LDA predicts that LiAgO (R3m) (remark: doubtful: it includes the strain energy of another functional's geometry) has a formation energy of -1.0 eV atom⁻¹. PBE gives CoWSi (Pnma, No. 62) a formation energy of -0.4 eV atom⁻¹. PBE+U gives Mn2Se3O9 (P63/m) a formation energy of -1.5 eV atom⁻¹. SevenNet-l3i5 (machine-learned potential) gives Co₃VN (Pm-3m, No. 221) a formation energy of -0.1 eV atom⁻¹. PBE gives CdHgSSe (P3m1, No. 156) a formation energy of -0.4 eV atom⁻¹. r2SCAN+D3(BJ) predicts that defect chalcopyrite Ga₂ZnS₄ (I-4, No. 82) (remark: doubtful: it includes the strain energy of another functional's geometry) has a formation energy of -1.0 eV atom⁻¹. r²SCAN gives In₆P₃As₂Sb (P3m1, No. 156) (remark: doubtful: it includes the strain energy of another functional's geometry) a formation energy of -0.3 eV atom⁻¹. revPBE+D3(BJ) predicts that La2SnN2S2 (P-6m2) has a formation energy of -1.0 eV atom⁻¹. PBE gives Sn₂NiCu (P-3m1, No. 164) a formation energy of -0.1 eV atom⁻¹. MACE-MPA-0 (machine-learned potential) predicts that Ge13Sn3 (Cm) has a formation energy of 0.0 eV atom⁻¹. PBE+U gives CoTl₄O₃ (C2/c, No. 15) a formation energy of -0.9 eV atom⁻¹. TPSS predicts that AlGa₂P₂Sb (P3m1, No. 156) has a formation energy of -0.3 eV atom⁻¹. PET-MAD-S 1.6 (machine-learned potential) gives Ga₂Al₃P₄As (R3m, No. 160) a formation energy of -0.6 eV atom⁻¹. r²SCAN gives IrCu2 (I4/mmm) (remark: doubtful: it includes the strain energy of another functional's geometry) a formation energy of 0.1 eV atom⁻¹. r²SCAN gives Ga₆ScYN₈ (C2/m, No. 12) a formation energy of -0.6 eV atom⁻¹. SCAN gives SnSi9 (R3m) (remark: doubtful: it includes the strain energy of another functional's geometry) a formation energy of 0.1 eV atom⁻¹.